Calculated properties

| Compound | System | Functional | Remark | Result |
|---|---|---|---|---|
| CHC(ads) → C2(ads) + H(ads) on Ti5Si3(0001) with mixed Si/Ti termination | - | rev-vdW-DF2 | this method missed its lab check; the program warned about an electronic state | forward barrier E_a,fwd, referenced to the adsorbed reactant 1.30 eV |
| the reaction MoOCl3* → MoCl3* + O* on Mo(110) precovered with 14.3 Zn per nm² | 1.12 nm² cell | optB88-vdW//rev-vdW-DF2 | the same calculation in rev-vdW-DF2 missed its lab check on clean surfaces' barriers | forward barrier E_a,fwd, referenced to the adsorbed reactant 1.66 eV; TS energy vs. gas-phase reactant -0.24 eV; ΔE_TS relative to the clean surface (gas-phase reference for both) 4.51 eV |
| the reaction RhCl(CO)2* → RhCl(CO)* + CO* on Rh(211) precovered with 10.3 B per nm² | 1.07 nm² cell | optB88-vdW//rev-vdW-DF2 | the same calculation in rev-vdW-DF2 missed its lab check on clean surfaces' barriers; it may split as it lands | forward barrier E_a,fwd, referenced to the adsorbed reactant 0.18 eV |
| reaction Ru(C2H5)Cp(CO)2* → RuCp(CO)2* + C2H5* on Ru(10-15) precovered with 4.1 C2H5 per nm² | A = 1.69 nm² | rev-vdW-DF2 | this method missed its lab check on clean surfaces' barriers | forward barrier E_a,fwd, referenced to the adsorbed reactant 0.68 eV |
| reaction HfCp(NH)Cl* → HfCp(NH)* + Cl* on Hf/N-terminated HfN(100) | - | RPBE//rev-vdW-DF2 | - | forward barrier E_a,fwd, referenced to the adsorbed reactant 0.73 eV |
| reaction Co(acac)3* → Co(acac)2* + acac* on Si-terminated CoSi2(111) precovered with 5.4 Cl per nm² | 1.49 nm² cell, acac: acetylacetonate | RPBE//rev-vdW-DF2 | the barrier may be far too high, as the path may not begin at the reactant's lowest pose; a lower path may have been missed; DFT didn't follow the whole path; the reactant is unbound in this method, so this means little | forward barrier E_a,fwd, referenced to the adsorbed reactant 0.27 eV |
| reaction Ir(C2H4)2(Cp)* → Ir(cyclo[CCHCHCHCH])(C2H4)2* + H* on Ir(111) precovered with 1.9 (Cp) per nm² | A = 1.61 nm² | optB88-vdW//rev-vdW-DF2 | the same calculation in rev-vdW-DF2 missed its lab check on clean surfaces' barriers; the layer has a lower arrangement that the search missed; the barrier may be too high, as the path starts above the reactants' lowest state | forward barrier E_a,fwd, referenced to the adsorbed reactant 0.54 eV |
| reaction TaH2(NH3)Cp2* → TaH(NH3)Cp2* + H* on N-terminated ε-TaN(10-11) | - | optB88-vdW//rev-vdW-DF2 | the same calculation in rev-vdW-DF2 missed its lab check; an adsorbate's ring lies on the surface, and has nearly left its metal | forward barrier E_a,fwd, referenced to the adsorbed reactant 0.51 eV |
| the reaction Ti(N(CH3)2)3(Cp)* → Ti(CH3NCH2)(N(CH3)2)2(Cp)* + H* on Si/Ti-terminated C54-TiSi2(131) (axes a < b < c) | - | rev-vdW-DF2 | this method missed its lab check; an adsorbate's ring lies on the surface, and has nearly left its metal; the barrier may be too low, as DFT didn't follow the whole path | forward barrier E_a,fwd, referenced to the adsorbed reactant 1.01 eV |
| splitting of CH3OH* into CH3* and OH* on the Ni2Al3(10-11) surface with aluminum as the outermost layer | - | optB88-vdW//rev-vdW-DF2 | the same calculation in rev-vdW-DF2 missed its lab check | forward barrier E_a,fwd, referenced to the adsorbed reactant 0.89 eV; TS energy vs. gas-phase reactant -0.07 eV |
| the reaction (Cp)* → CHCHCHCHCH* on Pt(111) | - | RPBE//rev-vdW-DF2 | - | forward barrier E_a,fwd, referenced to the adsorbed reactant 1.54 eV |
| reaction Si3H8* → SiH3SiHSiH3* + H* on Ru/Si-terminated CsCl-type RuSi(110) with 2.1 trimethylenemethane (tmm) per nm² preadsorbed | 0.97 nm² cell, tmm: trimethylenemethane | rev-vdW-DF2 | this method missed its lab check on clean surfaces' barriers; an adsorbate has partly split; it may split as it lands; the barrier may be far too high, as the path may not begin at the reactant's lowest pose | forward barrier E_a,fwd, referenced to the adsorbed reactant 1.31 eV |
| reaction Hf(CH3O)(MeCp)2(CH3)* → Hf(MeCp)2(CH3)* + CH3O* on Si-terminated HfSi(210) (axes b < c < a) | - | rev-vdW-DF2 | this method missed its lab check; DFT didn't follow the whole path | forward barrier E_a,fwd, referenced to the adsorbed reactant 0.37 eV; TS energy vs. gas-phase reactant -1.54 eV |
| CH2C(C)C(C)CH2* → 2 CH2CC* on Al/Ru-terminated RuAl(110) | - | r2SCAN+rVV10//rev-vdW-DF2 | the same calculation in rev-vdW-DF2 missed its lab check; the slab's lower magnetic state isn't used | forward barrier E_a,fwd, referenced to the adsorbed reactant 1.03 eV |
| SiHCl3* ⟶ SiCl3* + H* on a 7.6 nm⁻² Cl-precovered, Si-terminated RhSi(011) surface (MnP type, b < a < c) | A = 1.58 nm² | optB88-vdW//rev-vdW-DF2 | the same calculation in rev-vdW-DF2 missed its lab check on clean surfaces' barriers; the layer rearranges into a higher form than its reference, and a lower one may exist | forward barrier E_a,fwd, referenced to the adsorbed reactant 1.18 eV; TS energy vs. gas-phase reactant 0.72 eV |
| Ni(CH2CHCH2)2* → Ni(CH2CHCH2)* + CH2CHCH2* on the (110) face of NiAl, Al/Ni-terminated, with 6.4 CH3 nm⁻² preadsorbed | A = 0.94 nm² | rev-vdW-DF2 | this method missed its lab check on clean surfaces' barriers; the barrier may be far too high, as the path may not begin at the reactant's lowest pose; the layer rearranges into a higher form than its reference, and a lower one may exist | forward barrier E_a,fwd, referenced to the adsorbed reactant 1.17 eV; TS energy vs. gas-phase reactant 0.58 eV |
| dissociation of adsorbed SiH2Cl2 into adsorbed SiH2Cl and adsorbed Cl on Ni-terminated δ-Ni2Si(100), axes ordered b < a < c, at a PF3 precoverage of 2.9 nm⁻² | A = 1.05 nm² | RPBE//rev-vdW-DF2 | the layer rearranges into a higher form than its reference, and a lower one may exist; it may split as it lands; the barrier may be too low, as DFT didn't follow the whole path | forward barrier E_a,fwd, referenced to the adsorbed reactant 0.69 eV |
| the reaction SiBr3CH3* → SiBr2CH3* + Br* on Si-terminated Mo5Si3(110) | - | r2SCAN+rVV10//rev-vdW-DF2 | the same calculation in rev-vdW-DF2 missed its lab check; an adsorbed state has a lower form, perhaps behind a barrier; DFT didn't follow the whole path | forward barrier E_a,fwd, referenced to the adsorbed reactant 0.50 eV |
| reaction Al(N(CH3)2)I* → AlI* + N(CH3)2* on Al/Cu-terminated θ-CuAl2(101) | - | rev-vdW-DF2 | this method missed its lab check | forward barrier E_a,fwd, referenced to the adsorbed reactant 0.66 eV |
| SiClF2* → SiF2* + Cl* elementary reaction on Si-terminated ZrSi2 ((021) facet, axes c < a < b) | - | r2SCAN+rVV10//rev-vdW-DF2 | the same calculation in rev-vdW-DF2 missed its lab check | forward barrier E_a,fwd, referenced to the adsorbed reactant 0.67 eV |
| cleavage of ZrI4* into ZrI3* + I* on a D0₂₃ ZrAl3(110) slab terminated by Al | - | r2SCAN+rVV10//rev-vdW-DF2 | the same calculation in rev-vdW-DF2 missed its lab check | forward barrier E_a,fwd, referenced to the adsorbed reactant 0.63 eV; TS energy vs. gas-phase reactant -2.26 eV |
| HI* → H* + I* step on Al-terminated Al3Ta(110) carrying a preadsorbed iodine density of 6.5 per nm² | A = 1.4 nm² | optB88-vdW//rev-vdW-DF2 | the same calculation in rev-vdW-DF2 missed its lab check on clean surfaces' barriers; the layer has a lower arrangement that the search missed | forward barrier E_a,fwd, referenced to the adsorbed reactant 0.80 eV; TS energy vs. gas-phase reactant 0.47 eV |
| the reaction SiH4* → SiH3* + H* on Ni/Si-terminated NiSi(111) precovered with 1.9 dmap per nm² | 1.54 nm² cell, dmap: 1-dimethylamino-2-propoxide | rev-vdW-DF2 | this method missed its lab check on clean surfaces' barriers; an adsorbed state may be short-lived; the layer has a lower arrangement that the search missed | forward barrier E_a,fwd, referenced to the adsorbed reactant 0.40 eV |
| AlCl4* → AlCl3* + Cl*, Al/Cu-terminated η2-CuAl(001), axes b < c < a | - | rev-vdW-DF2 | this method missed its lab check | forward barrier E_a,fwd, referenced to the adsorbed reactant 0.05 eV |